Computed values

Crystal; Case; Theory; Remark; Result
amorphous InGaZnO4 generated with a cooling rate of 270 K/ps; "O atom (bonded to 2 In, 1 Ga and 1 Zn; 3.34 Å from the defect) at an O vacancy (charge +2; the missing O was bonded to 3 In and 1 Zn; nearest metals In at 1.8 Å, Zn at 2.2 Å, In at 2.4 Å, In at 2.6 Å and Zn at 3.3 Å)"; r²SCAN; "such values missed their lab check; a learned potential made the glass; includes a lasting rearrangement of the glass"; "quadrupole coupling C_Q of ¹⁷O -1.77 MHz; field-gradient asymmetry η 0.69"
amorphous-phase In2O3; "O atom (of a hydroxyl; neighbours In at 2.18 Å (which has 5 O), In at 2.20 Å (6 O), In at 2.25 Å (5 O); H at 0.972 Å; 0.97 Å from the defect) at interstitial H (charge +1; as a hydroxyl; nearest metals In at 2.6 Å, In at 2.6 Å, In at 2.7 Å, In at 3.1 Å and In at 3.3 Å)"; HSE06 on r²SCAN geometries; "such values missed their lab check; a learned potential made the glass"; "quadrupole coupling C_Q of ¹⁷O -6.30 MHz; field-gradient asymmetry η 0.54"
amorphous In-Ga-Zn-O (In:Ga:Zn = 1:1:4); "O atom (bonded to 2 In and 2 Zn; 3.69 Å from the defect) at interstitial H (charge -1; as a hydroxyl; nearest metals Zn at 2.2 Å, Zn at 2.3 Å, In at 2.5 Å, Zn at 2.7 Å and Zn at 2.9 Å)"; r²SCAN; "such values missed their lab check; a learned potential made the glass; metals trap two of the electrons, and in HSE06 such forms are almost never as stable as charge +1; includes a lasting rearrangement of the glass"; "quadrupole coupling C_Q of ¹⁷O 3.14 MHz; field-gradient asymmetry η 0.81"
amorphous In-Ga-Zn oxide (In:Ga:Zn = 1:3:2); "O atom (bonded to 1 Ga and 3 Zn; 3.97 Å from the defect) at an O vacancy (charge 0; the missing O was bonded to 2 Ga and 1 Zn; nearest metals Ga at 1.5 Å, Ga at 1.8 Å, Zn at 2.7 Å, Ga at 3.4 Å and Zn at 3.5 Å)"; LAK on r²SCAN geometries; "such values missed their lab check; a learned potential made the glass; the sign means little, as η is near 1"; quadrupole coupling C_Q of ¹⁷O -2.33 MHz
amorphous In-Ga-Zn-O (In:Ga:Zn = 3:1:2); O atom (bonded to 1 In, 1 Ga and 2 Zn at 1.91 to 2.13 Å), defect-free, quenched sample 2; r²SCAN with semicore states; "such values missed their lab check; a learned potential made the glass"; quadrupole coupling C_Q of ¹⁷O -2.11 MHz
amorphous In-Ga-Zn-O (In:Ga:Zn = 10:1:1); O atom (bonded to 3 In and 1 Ga at 1.92 to 2.43 Å), defect-free, quenched sample 2; r²SCAN with semicore states; "such values missed their lab check; a learned potential made the glass"; quadrupole coupling C_Q of ¹⁷O 2.29 MHz
amorphous oxide of In and Ga in the atomic ratio 2:1; "O atom (bonded to 1 In and 3 Ga; 2.89 Å from the defect) at interstitial H (charge -1; as a hydroxyl; nearest metals Ga at 2.4 Å, In at 2.5 Å, Ga at 2.6 Å, In at 2.6 Å and In at 2.7 Å)"; r²SCAN; "such values missed their lab check; a learned potential made the glass; metals trap two of the electrons, and in HSE06 such forms are almost never as stable as charge +1"; "quadrupole coupling C_Q of ¹⁷O 2.58 MHz; field-gradient asymmetry η 0.87"
amorphous oxide of Ga and Zn in the atomic ratio 1:5; "O atom (bonded to 1 Ga and 3 Zn; 3.78 Å from the defect) at interstitial H (charge +1; as a hydroxyl; nearest metals Zn at 2.3 Å, Zn at 2.4 Å, Zn at 2.5 Å, Zn at 2.7 Å and Zn at 3.0 Å)"; LAK on r²SCAN geometries; "such values missed their lab check; a learned potential made the glass"; quadrupole coupling C_Q of ¹⁷O -1.15 MHz